Calculated properties

Calculations on In3Mg20Sr6 in R-3m with r2SCAN yield a mass per unit volume of 2.80 g/cc and a cohesion energy of 1.97 eV per atom.
With PBEsol, we obtain for MgF2 in I41/amd a computed band gap of 6.97 eV. Experimentally, MgF2 (P42/mnm) has a band gap of 12.0 eV.